Simulation summary

Pd8AgBi2 (Immm) by r2SCAN -> reflectance (λ = 450 nm) 58 %, reflectance (λ = 550 nm) 62 %, reflectance (λ = 633 nm) 66 %, reflectance (λ = 650 nm) 66 %
CaZrP (P4/nmm) by r2SCAN -> reflectance (λ = 450 nm) 32 %, reflectance (λ = 550 nm) 30 %, reflectance (λ = 633 nm) 39 %, reflectance (λ = 650 nm) 40 %
Rh5Sn (Cmmm) by r2SCAN -> reflectance (λ = 450 nm) 67 %, reflectance (λ = 550 nm) 68 %, reflectance (λ = 633 nm) 71 %, reflectance (λ = 650 nm) 72 %
MnFe5 (Cmmm) by r2SCAN -> reflectance (λ = 450 nm) 46 %, reflectance (λ = 550 nm) 48 %, reflectance (λ = 633 nm) 49 %, reflectance (λ = 650 nm) 49 %
YRh2Al2 (P4/nmm) by r2SCAN -> reflectance (λ = 450 nm) 59 %, reflectance (λ = 550 nm) 54 %, reflectance (λ = 633 nm) 54 %, reflectance (λ = 650 nm) 56 %
BaAg2Ga5 (Immm) by r2SCAN -> reflectance (λ = 450 nm) 67 %, reflectance (λ = 550 nm) 67 %, reflectance (λ = 633 nm) 67 %, reflectance (λ = 650 nm) 67 %
Y4GeS3 (R-3m) by r2SCAN -> reflectance (λ = 450 nm) 26 %, reflectance (λ = 550 nm) 32 %, reflectance (λ = 633 nm) 38 %, reflectance (λ = 650 nm) 39 %
BaMg2Si2 (P21/m) by r2SCAN -> reflectance (λ = 450 nm) 52 %, reflectance (λ = 550 nm) 47 %, reflectance (λ = 633 nm) 45 %, reflectance (λ = 650 nm) 45 %
Mg5Pd6Zn (Immm) by r2SCAN -> reflectance (λ = 450 nm) 52 %, reflectance (λ = 550 nm) 60 %, reflectance (λ = 633 nm) 68 %, reflectance (λ = 650 nm) 70 %
Y3Au2Al7 (R-3m) by r2SCAN -> reflectance (λ = 450 nm) 57 %, reflectance (λ = 550 nm) 59 %, reflectance (λ = 633 nm) 59 %, reflectance (λ = 650 nm) 59 %
Mg2Rh3In (P4/mmm) by r2SCAN -> reflectance (λ = 450 nm) 51 %, reflectance (λ = 550 nm) 55 %, reflectance (λ = 633 nm) 54 %, reflectance (λ = 650 nm) 55 %
Zr3Cu4 (I4/mmm) by r2SCAN -> reflectance (λ = 450 nm) 57 %, reflectance (λ = 550 nm) 55 %, reflectance (λ = 633 nm) 55 %, reflectance (λ = 650 nm) 56 %
PrPd2Si2 (I4/mmm) by r2SCAN -> reflectance (λ = 450 nm) 34 %, reflectance (λ = 550 nm) 48 %, reflectance (λ = 633 nm) 54 %, reflectance (λ = 650 nm) 56 %
TiMn6Ge6 (P6/mmm) by r2SCAN -> reflectance (λ = 450 nm) 49 %, reflectance (λ = 550 nm) 53 %, reflectance (λ = 633 nm) 56 %, reflectance (λ = 650 nm) 56 %
HfZr3Sb4 (R3) by r2SCAN -> reflectance (λ = 450 nm) 44 %, reflectance (λ = 550 nm) 46 %, reflectance (λ = 633 nm) 47 %, reflectance (λ = 650 nm) 48 %
La2GaAl2Si (P-6m2) by r2SCAN -> reflectance (λ = 450 nm) 47 %, reflectance (λ = 550 nm) 48 %, reflectance (λ = 633 nm) 50 %, reflectance (λ = 650 nm) 50 %
La4RuCu (C2/c) by r2SCAN -> reflectance (λ = 450 nm) 47 %, reflectance (λ = 550 nm) 51 %, reflectance (λ = 633 nm) 50 %, reflectance (λ = 650 nm) 50 %
SrCuSi3 (I4mm) by r2SCAN -> reflectance (λ = 450 nm) 57 %, reflectance (λ = 550 nm) 57 %, reflectance (λ = 633 nm) 53 %, reflectance (λ = 650 nm) 54 %
Mg2GaGe (Amm2) by r2SCAN -> reflectance (λ = 450 nm) 65 %, reflectance (λ = 550 nm) 52 %, reflectance (λ = 633 nm) 46 %, reflectance (λ = 650 nm) 45 %
HfTiMn2 (P4/mmm) by r2SCAN -> reflectance (λ = 450 nm) 39 %, reflectance (λ = 550 nm) 39 %, reflectance (λ = 633 nm) 42 %, reflectance (λ = 650 nm) 43 %
Cu6AlSn (Pmm2) by r2SCAN -> reflectance (λ = 450 nm) 54 %, reflectance (λ = 550 nm) 33 %, reflectance (λ = 633 nm) 72 %, reflectance (λ = 650 nm) 77 %
TaRhIrCu (F-43m) by r2SCAN -> reflectance (λ = 450 nm) 55 %, reflectance (λ = 550 nm) 48 %, reflectance (λ = 633 nm) 49 %, reflectance (λ = 650 nm) 48 %
Y3Ag4Zn4 (Immm) by r2SCAN -> reflectance (λ = 450 nm) 51 %, reflectance (λ = 550 nm) 68 %, reflectance (λ = 633 nm) 70 %, reflectance (λ = 650 nm) 71 %
NaSnSb (P63mc) by r2SCAN+rVV10 -> reflectance (λ = 450 nm) 51 %, reflectance (λ = 550 nm) 47 %, reflectance (λ = 633 nm) 45 %, reflectance (λ = 650 nm) 45 %